DFT results

[HSE06 on r2SCAN geometries] amorphous In-Ga-O with In:Ga = 1:5, Ga atom (bonded to 4 O; 3.67 Å from the defect) at interstitial H (charge -1; as H on metal; nearest metals Ga at 1.5 Å, Ga at 2.6 Å, Ga at 2.7 Å, In at 2.8 Å and Ga at 3.1 Å) (remark: such values missed their lab check; a learned potential made the glass; usually not the lowest form at this charge; includes a lasting rearrangement of the glass): ⁷¹Ga QCC (C_Q) = 23.2 MHz